Simulation summary

r2SCAN meta-GGA gives Hf4In2CN in P-3m1 a nearest-neighbour bond length d(Hf–N) of 2.25 Å, a nearest-neighbour bond length d(Hf–C) of 2.26 Å and a nearest-neighbour bond length d(Hf–In) of 3.09 Å. r2SCAN+rVV10 predicts that C16H20Cl2CuN4O10 in P-1, triclinic has a nearest-neighbour bond length d(N–H) of 1.02 Å, a nearest-neighbour bond length d(H–C) of 1.08 Å, a nearest-neighbour bond length d(C–O) of 1.26 Å, a nearest-neighbour bond length d(N–C) of 1.33 Å, a nearest-neighbour bond length d(O–Cl) of 1.44 Å and a nearest-neighbour bond length d(Cu–O) of 1.96 Å. r2SCAN+rVV10 predicts that SnKS4 in P2_1/c, monoclinic has a shortest S–S distance of 2.04 Å, a nearest-neighbour bond length d(Sn–S) of 2.40 Å and a nearest-neighbour bond length d(K–S) of 3.16 Å. r2SCAN+rVV10 gives SnBi6Te10 in R-3m, rhombohedral a nearest-neighbour bond length d(Bi–Te) of 3.06 Å and a nearest-neighbour bond length d(Sn–Te) of 3.15 Å. r2SCAN+U gives NiCuBiO4 in Imma, orthorhombic a nearest-neighbour bond length d(Cu–O) of 2.07 Å, a nearest-neighbour bond length d(Bi–O) of 2.10 Å and a nearest-neighbour bond length d(Ni–O) of 2.10 Å. r2SCAN meta-GGA gives Ga2CuRh4Ni in P4/mmm, tetragonal a nearest-neighbour bond length d(Ni–Rh) of 2.56 Å, a nearest-neighbour bond length d(Rh–Ga) of 2.56 Å and a nearest-neighbour bond length d(Rh–Cu) of 2.58 Å. r2SCAN meta-GGA predicts that Y6Fe2Cu in Immm has a shortest Fe–Fe distance of 2.17 Å, a nearest-neighbour bond length d(Y–Fe) of 2.82 Å and a nearest-neighbour bond length d(Y–Cu) of 3.03 Å. r2SCAN+U predicts that CaCuSe2O6 in C2/c, monoclinic has a nearest-neighbour bond length d(Se–O) of 1.66 Å, a nearest-neighbour bond length d(Cu–O) of 1.94 Å and a nearest-neighbour bond length d(Ca–O) of 2.43 Å. r2SCAN meta-GGA predicts that GaZnAgSc in F-43m, cubic has a nearest-neighbour bond length d(Ag–Zn) of 2.80 Å, a nearest-neighbour bond length d(Sc–Ga) of 2.80 Å and a nearest-neighbour bond length d(Sc–Zn) of 2.80 Å. r2SCAN+rVV10 gives NiLuCsSe3 in P2_1/m, monoclinic a nearest-neighbour bond length d(Ni–Se) of 2.35 Å, a nearest-neighbour bond length d(Lu–Se) of 2.75 Å and a nearest-neighbour bond length d(Cs–Se) of 3.56 Å. r2SCAN+rVV10 predicts that CeLa3K4S8 in R-3m, rhombohedral has a nearest-neighbour bond length d(Ce–S) of 2.88 Å, a nearest-neighbour bond length d(La–S) of 2.90 Å and a nearest-neighbour bond length d(K–S) of 3.22 Å. r2SCAN meta-GGA gives SnAg5Mg6 in Immm, orthorhombic a nearest-neighbour bond length d(Mg–Ag) of 2.83 Å and a nearest-neighbour bond length d(Mg–Sn) of 2.98 Å. r2SCAN+rVV10 gives PuAc2Rb3Se6 in C2/m, monoclinic a nearest-neighbour bond length d(Pu–Se) of 2.98 Å, a nearest-neighbour bond length d(Ac–Se) of 3.11 Å and a nearest-neighbour bond length d(Rb–Se) of 3.44 Å. r2SCAN+rVV10 predicts that C14H13NO4S in P-1, triclinic has a nearest-neighbour bond length d(H–N) of 1.02 Å, a nearest-neighbour bond length d(H–O) of 1.02 Å, a nearest-neighbour bond length d(C–H) of 1.08 Å, a nearest-neighbour bond length d(C–O) of 1.24 Å, a shortest C–C distance of 1.38 Å and a nearest-neighbour bond length d(O–S) of 1.44 Å. r2SCAN meta-GGA gives Zn6Ag6Mg in Immm, orthorhombic a shortest Zn–Zn distance of 2.56 Å, a nearest-neighbour bond length d(Ag–Zn) of 2.69 Å and a nearest-neighbour bond length d(Mg–Ag) of 3.03 Å. r2SCAN meta-GGA gives HoOsB2 in Pnma a shortest B–B distance of 1.78 Å, a nearest-neighbour bond length d(Os–B) of 2.23 Å and a nearest-neighbour bond length d(Ho–B) of 2.60 Å. r2SCAN meta-GGA predicts that IrHfSi in Pnma, orthorhombic has a nearest-neighbour bond length d(Ir–Si) of 2.44 Å and a nearest-neighbour bond length d(Hf–Si) of 2.78 Å. r2SCAN+rVV10 predicts that C14H14N6O in Cc has a nearest-neighbour bond length d(C–H) of 1.07 Å, a shortest C–C distance of 1.20 Å, a nearest-neighbour bond length d(C–N) of 1.33 Å, a shortest N–N distance of 1.35 Å and a nearest-neighbour bond length d(C–O) of 1.41 Å. r2SCAN meta-GGA gives YbSeO3Cl in Pnma, orthorhombic a nearest-neighbour bond length d(Se–O) of 1.67 Å, a nearest-neighbour bond length d(Yb–O) of 2.16 Å and a nearest-neighbour bond length d(Yb–Cl) of 2.67 Å. r2SCAN+rVV10 predicts that TlNa3K2I6 in C2/m, monoclinic has a nearest-neighbour bond length d(Na–I) of 3.22 Å, a nearest-neighbour bond length d(K–I) of 3.46 Å and a nearest-neighbour bond length d(Tl–I) of 3.47 Å. r2SCAN+rVV10 predicts that TaAg2CsS4 in Ama2, orthorhombic has a nearest-neighbour bond length d(Ta–S) of 2.27 Å, a nearest-neighbour bond length d(Ag–S) of 2.50 Å and a nearest-neighbour bond length d(Cs–S) of 3.52 Å. r2SCAN meta-GGA predicts that InCa2Si2 in Cmmm, orthorhombic has a shortest Si–Si distance of 2.36 Å, a nearest-neighbour bond length d(In–Si) of 2.92 Å and a nearest-neighbour bond length d(Ca–Si) of 3.06 Å. r2SCAN meta-GGA predicts that GaPdMg2 in P2_1/m, monoclinic has a nearest-neighbour bond length d(Pd–Ga) of 2.58 Å and a nearest-neighbour bond length d(Mg–Pd) of 2.73 Å. r2SCAN+rVV10 gives BiAg2RbBr6 in R3, rhombohedral a nearest-neighbour bond length d(Ag–Br) of 2.79 Å, a nearest-neighbour bond length d(Bi–Br) of 2.83 Å and a nearest-neighbour bond length d(Rb–Br) of 3.31 Å.